DFT results

otherwise adsorbate-free InSb(110) surface, reaction C2H5* + H* → C2H6(g) (recombinative desorption) at two top atoms that face each other across a trough (In-C2H5 and Sb-H), lateral cell area of 1.80 nm² by HSE06-D3(BJ)//r2SCAN+rVV10 (remark: r2SCAN+rVV10 missed its lab check on barriers) => energy barrier 0.86 eV, reverse barrier from the adsorbed products 2.18 eV
monoclinic ZrO2 [P21/c], Hf on Zr's site next to interstitial O, charge -1, spin 1/2, about C1 symmetry, nucleus: O with 1 O at 2.04 Å, 1 Hf at 2.08 Å and 2 Zr at 2.15 to 2.21 Å, 2.04 Å from the atom with the most spin by r2SCAN on HSE06 geometries (remark: this charge is never the stable one; in a test radical the isotropic part was over 25% off the all-electron value) => ¹⁷O Fermi contact term -71.5 MHz, uniaxial hyperfine constant b of the oxygen-17 nucleus (A∥ = a + 2b) -63.6 MHz
hydroxylated α-cristobalite SiO2(101) (single silanols, 4.9 OH/nm²), reaction O-H* + Sn(iPr)(NMe2)3 → O-Sn(iPr)(NMe2)2* + HNMe2 (first ligand exchange), lateral cell size 1.63 nm² by RPBE//r2SCAN+rVV10 (remark: not checked against measurements) => energy of adsorption of the unreacted species (exothermic taken as negative) 0.14 eV, E(separated products) − E(separated reactants) at the best site found -0.49 eV
(V_N + H) near the interface of GaN(0001) with overlying Al2SiO5, depth 1.5 Å in the GaN, Ga-polar (0001) face against Al2SiO5, interface 1 by HISS (remark: one site in one model; the passivant doesn't stay bonded at the defect; includes a wider rearrangement of the stack; its depth differs with its charge; the same calculation in HSE06 missed its lab check) => ε(+4/+2) − E_VBM, GaN 2.27 eV, ε(+2/0) − E_VBM, GaN 3.02 eV
stibnite Sb2S3 [Pnma, #62], Co_{i} center, under the most favourable growth conditions for the dopant, Δμ_Co = -0.69 eV relative to the elemental phase by r2SCAN+rVV10 with HSE06 band edges (remark: a lower state may be missing; an unsure finite-size correction; not checked against measurements) => E_form at the VBM (q = -5) 8.54 eV
solid Ni(thd)2(phen), type: molecular crystal, space group: P-1, Z (primitive): 2, model: ordered (actual crystal disordered) by r2SCAN-D4//rev-vdW-DF2 (remark: the same calculation in rev-vdW-DF2 missed its lab check on differences between like compounds) => vibrationless sublimation energy Δ_subE at 0 K 169.3 kJ/mol, Δ_subH at 298 K (approximated by static Δ_subE − 2RT) 164.4 kJ/mol, van der Waals (D4) contribution to the static-lattice sublimation energy 120.4 kJ/mol
4H-SiC, nearest-neighbor Mg_{Si}–F_{i} pair, at a hexagonal (h) Si lattice site, total spin moment 1 μB in the -2 charge state and 0 μB in the -3 charge state by r2SCAN + one-dimensional multiphonon theory with HSE06 coupling (remark: one charge is never the lowest (negative U); the pair isn't bound at some charges; the carrier changes its orbital on the way; from an extrapolated curve; other routes probably dominate; such values missed their lab check badly, and real capture can be far faster) => direct MPE hole capture cross section at 300 K (initial charge -3) 1.5e-18 cm²
cubic diamond (C), As_{C} center, q = +1 by HSE06 (partly with r2SCAN force constants) + T-matrix (remark: not checked against measurements; from a small supercell, whose images affect the defect strongly) => lowest resonance frequency in phonon scattering from the phase shifts, including broad resonances 9.3 THz
pristine (111) facet of Ag, ordered monolayer of the carboxylic acid C8H8O2 (R-COOH → RCOO* + ½ H2, R = benzyl), coverage 4.63 molecules nm⁻², 2 per surface cell by optB88-vdW on rev-vdW-DF2 geometries (remark: not checked against measurements; noisy by about 0.05 eV) => work function of the bare surface 4.79 eV
α-Al2O3 [R-3c, #167], nearest-neighbor Y_{Al}–Zn_{Al} pair, charge 0, spin 1/2, about C1 symmetry, nucleus: Y with 8 O at 2.07 to 3.04 Å, part of the defect, 4.19 Å from the atom with the most spin by PBEsol on HSE06 geometries => local spin population from Voronoi analysis 0.009 electrons
the aqueous cleavage of the Si-C bond of Si(OH)F2-CH3 (a cluster model of a low-k organosilicate) by two HF, 3 further explicit waters, etchant at 1 mol/L, its parts already together, associative path by ωB97M-V/C-PCM//B3LYP-D4 (remark: this method missed its lab check; a structure keeps a stray imaginary mode) => Gibbs energy of the first transition state relative to the separated reactants (2 Si-F bonds form and 3 H transfers, 25 °C) 158.0 kJ/mol
c-CeO2(100) (fluorite, Fm-3m, free-standing slab, 6 cation layers), top and bottom surfaces each with 1 × (3 O exchanged for 2 N) per 29 Å² cell by r2SCAN+rVV10 (remark: not checked against measurements) => longitudinal surface stress along the 5.43 Å edge of the surface cell (negative if compressive) -3.12 N/m, in-plane surface stress normal to the 5.43 Å lattice vector (positive = tensile) -2.55 N/m, abs. shear surface stress (along the 5.43 Å cell axis) 0.00 N/m